Simulation summary

Formula  Space group  System  Theory  Formation energy [eV per atom]  experimental value
RbLiSiF6  P312  -  r2SCAN meta-GGA  -3.39  -
RbAgSiP2  Cccm  -  r2SCAN meta-GGA  -0.39  -
CsZnSb2  P4/nmm  -  DFT (PBE)  -0.26  -
RaTe (radium telluride)  Fm-3m  -  DFT (PBE)  -1.69  -
K4Sc3Ti2S10  C2/m  -  DFT (PBEsol)  -1.66  -
CsSnI2Cl  Cm  -  r2SCAN meta-GGA  -1.24  -
Li2V2O5(SO4)  Fmm2  spin polarisation off  r²SCAN+U  -2.13  -
LiSrAs  P-6m2  -  r²SCAN+rVV10  -1.12  -
Tl2AgTaTe4  I-42m  -  r²SCAN+rVV10  -0.30  -
MgVO2  C2/m  -  PBE+D3  -2.22  -
Cr3TeCl7  P3m1  -  r²SCAN+rVV10  -1.41  -
NaAgAs  Cmcm  -  r2SCAN meta-GGA  -0.20  -
SrAgO2  P4/mmm  -  r²SCANh  -1.61  -
TiP (titanium monophosphide)  P63/mmc  -  r2SCAN meta-GGA  -1.31  formation enthalpy = -282.8 kJ/mol, or -1.466 eV/atom (298 K)
HgZrAs2O6  R-3  -  r2SCAN meta-GGA  -1.79  -
ScCuAl2  Cmcm  -  r2SCAN meta-GGA  -0.48  -
B3 beryllium sulphide  -  -  DFT (PBE)  -1.07  formation enthalpy = -56.1 kcal/mol, or -1.22 eV/atom (298 K)
Rb2AgCuF6  I4/mmm  -  r2SCAN meta-GGA  -2.25  -
NbO2F (niobium dioxide fluoride)  Amm2  -  r²SCAN+rVV10  -2.97  -
RbTaOF4  C2  -  r²SCAN+rVV10  -3.42  -
Ca4FeO5  C2/m  -  r²SCAN+U+rVV10  -2.91  -
Al3MoO6  R32  -  r²SCAN+U  -3.00  -
CeRhAs  F-43m  -  r2SCAN meta-GGA  -1.08  -
KClO4 (potassium chlorate(VII))  Pnma  -  r2SCAN meta-GGA  -0.74  formation enthalpy = -432.75 kJ/mol, or -0.74753 eV/atom (298 K)
LuYO2I2  Pmma  -  HSE06+D3  -2.93  -
Hg2NI  P63/mmc  -  r²SCAN+D4  0.21  -
CuNbI2Cl6  Cm  -  r²SCAN+rVV10  -1.02  -
MgSO4 (magnesium sulphate)  Pc  -  DFT (PBE)  -1.91  MgSO4 (Cmcm): formation enthalpy = -1284.9 kJ/mol, or -2.2195 eV/atom (298 K)
Cs2Zn3SnSb4  P-6m2  -  r2SCAN meta-GGA  -0.20  -
Co2Ni3Zn5  P4mm  -  r2SCAN meta-GGA  -0.14  -
Lu(OH)3·H2O  P1  -  r²SCAN+D4  -1.73  -
Na2CrO3  Fddd  -  r²SCAN+U+rVV10  -2.00  -